DFT results

Task: estimate the r2SCAN+U result for HfO₆V₄ (space group #62).
Answer: bulk modulus B0 165 GPa

Q: What does r2SCAN+rVV10 give for BC₃SSi₃ (space group #164)?
A: The bulk modulus B0 is 108 GPa.

Task: estimate the r2SCAN meta-GGA result for C₂Cr₂Nb (space group #166).
Answer: bulk modulus B0 156 GPa

Q: What does r2SCAN meta-GGA give for CoSnY (space group #62)?
A: The bulk modulus B0 is 78 GPa.

Task: estimate the r2SCAN meta-GGA result for Ta3Nb2Ir15 (space group R-3m).
Answer: bulk modulus B0 345 GPa

Task: estimate the r2SCAN meta-GGA result for AlN₁₅V₁₄ (space group #160).
Answer: bulk modulus B0 351 GPa

Task: estimate the r2SCAN+rVV10 result for C₅HB₂N₂ (space group #166).
Answer: bulk modulus B0 148 GPa

Q: What does r2SCAN+U+rVV10 give for Cu3Cr2F17 (space group P-1)?
A: The bulk modulus B0 is 30 GPa.